DFT results

Task: estimate the r2SCAN result for an In atom (bonded to 6 O at 2.10 to 2.30 Å) in amorphous In-Ga-Zn oxide (In:Ga:Zn = 2:1:3) (defect-free, quenched sample 5) (remark: such values missed their lab check, which had only other elements; a learned potential made the glass).
Answer: quadrupole coupling C_Q of ¹¹⁵In -183 MHz and field-gradient asymmetry η 0.72

Task: estimate the r2SCAN result for an In atom (bonded to 5 O at 2.08 to 2.16 Å) in amorphous indium gallium oxide with an atomic In:Ga ratio of 2:1 (defect-free, quenched sample 5) (remark: such values missed their lab check, which had only other elements; a learned potential made the glass).
Answer: quadrupole coupling C_Q of ¹¹⁵In -61 MHz and field-gradient asymmetry η 0.69

Task: estimate the HSE06 on r²SCAN geometries result for an In atom (neighbours O at 2.12, 2.20, 2.22, 2.26 and 2.44 Å; H at 1.81 Å; nearest metal Zn at 3.19 Å; 1.8 Å from the defect) at interstitial H (charge -1; as H on metal; nearest metals In at 1.8 Å, Zn at 2.2 Å, Zn at 2.5 Å, In at 2.7 Å and In at 3.0 Å) in amorphous indium zinc oxide with an atomic In:Zn ratio of 2:1 (remark: such values missed their lab check, which had only other elements; a learned potential made the glass; usually not the lowest form at this charge; includes a lasting rearrangement of the glass).
Answer: quadrupole coupling C_Q of ¹¹⁵In -318 MHz and field-gradient asymmetry η 0.61

Q: What does r2SCAN give for an In atom (bonded to 4 O at 2.04 to 2.14 Å) in amorphous indium gallium oxide with an atomic In:Ga ratio of 3:1 (defect-free, quenched sample 6) (remark: such values missed their lab check, which had only other elements; a learned potential made the glass)?
A: The quadrupole coupling C_Q of ¹¹⁵In is 345 MHz and the field-gradient asymmetry η is 0.34.